Computed values

gas-phase reaction Hf(MeCp)2Me(OMe) + HF → Hf(MeCp)2MeF + MeOH by PBE0-D3(BJ) => magnitude of the imaginary frequency at the transition state 208 1/cm, internuclear distance of the partially broken F-H bond in the activated complex 1.083 Å, internuclear distance of the partially broken Hf-O bond in the activated complex 2.103 Å, O···H separation in the TS structure for the nascent bond 1.245 Å, Hf···F separation in the TS structure for the nascent bond 2.560 Å